Q: What does DFT-r2SCAN give for a neutral P vacancy (site 1 of 2) in Sr4P2ClBr (space group P2/m, no. 10) (32-atom simulation cell) (remark: doubtful)?
A: The total magnetic moment per cell is 0.000 μB and the highest spin magnetic moment among all atomic sites is 0.000 μB.